Computed values

## CCHCH(O)CHCHC* + O* → CCHCHC(O)CHC* + OH* step on the (10-15) surface of Ru
rev-vdW-DF2 results
remark: a much lower path may exist
C–H distance in the transition state, breaking bond: 1.46 Å
transition-state H–O distance for the bond being formed: 1.22 Å
imaginary frequency of the transition state (magnitude, rigid slab): 1548 cm-1
net QTAIM charge on the adsorbate in the transition state: -2.11 e
ΔZPE‡ (forward): -0.14 eV